According to r²SCAN, BaCaLa₂O₂F₆ (No. 160) has a calculated density of 5.13 g cm⁻³, a decomposition energy (negative if stable) of 32 meV per atom and an E_coh per atom of 6.07 eV/atom.

At the r²SCAN level, LiCu₃Re₆Te₃S₈ (No. 167) shows a calculated density of 6.83 g cm⁻³, a decomposition energy (negative if stable) of 35 meV per atom and an E_coh per atom of 4.72 eV/atom.

According to r²SCAN+rVV10, Sc₃AlO (No. 221) has a calculated density of 3.56 g cm⁻³, a decomposition energy (negative if stable) of -44 meV per atom, an E_coh per atom of 5.44 eV/atom and a DOS at EF of 0.63 per eV per atom.

According to r²SCAN, Y₃Ni₄Be₂B₆ (No. 47) has a calculated density of 5.91 g cm⁻³, an E_coh per atom of 5.55 eV/atom and a DOS at EF of 0.289 per eV per atom.

According to r²SCAN, Lu₃O₄Br (No. 63) has a calculated density of 8.57 g cm⁻³, a decomposition energy (negative if stable) of 10 meV per atom and an E_coh per atom of 6.80 eV/atom.

At the r²SCAN+rVV10 level, K2HfReO6 (R-3m) shows a calculated density of 6.32 g cm⁻³, a decomposition energy (negative if stable) of 114 meV per atom, an E_coh per atom of 5.81 eV/atom and a DOS at EF of 0.15 per eV per atom.

According to HSE, Na₄NiPdC₁₂ (No. 123) has a calculated density of 2.41 g cm⁻³ and a decomposition energy (negative if stable) of 805 meV per atom.

According to r²SCAN+rVV10, NF₃ (No. 217) has a calculated density of 2.14 g cm⁻³, a decomposition energy (negative if stable) of 8 meV per atom and an E_coh per atom of 2.39 eV/atom.

At the r²SCAN level, NaZn₉Si₂ (No. 141) shows a calculated density of 5.82 g cm⁻³, an E_coh per atom of 1.90 eV/atom and a DOS at EF of 0.284 per eV per atom.

According to r²SCAN+U, Tl₂NiMnO₆ (No. 73) has a calculated density of 8.40 g cm⁻³ and a decomposition energy (negative if stable) of 117 meV per atom.

According to r²SCAN, Sr₃PdO₄ (No. 55) has a calculated density of 5.44 g cm⁻³, a decomposition energy (negative if stable) of 171 meV per atom and an E_coh per atom of 4.89 eV/atom.

According to r²SCAN+rVV10, KGeNbO₅ (No. 33) has a calculated density of 3.85 g cm⁻³, a decomposition energy (negative if stable) of 37 meV per atom and an E_coh per atom of 5.70 eV/atom.

At the r²SCAN level, ThSn₆Ru₄Te₆ (No. 148) (no spin) shows a calculated density of 8.41 g cm⁻³ and an E_coh per atom of 4.18 eV/atom.

At the r²SCAN level, La₄Al₃ (No. 191) shows a calculated density of 5.44 g cm⁻³, a decomposition energy (negative if stable) of 101 meV per atom, an E_coh per atom of 4.09 eV/atom and a DOS at EF of 0.96 per eV per atom.

At the r²SCAN level, Ni₃PdO₈ (No. 166) shows a calculated density of 5.29 g cm⁻³, a decomposition energy (negative if stable) of 23 meV per atom and an E_coh per atom of 4.16 eV/atom.

At the r²SCAN level, skutterudite PrRu₄P₁₂ shows a calculated density of 5.77 g cm⁻³, a decomposition energy (negative if stable) of 12 meV per atom and a DOS at EF of 0.25 per eV per atom.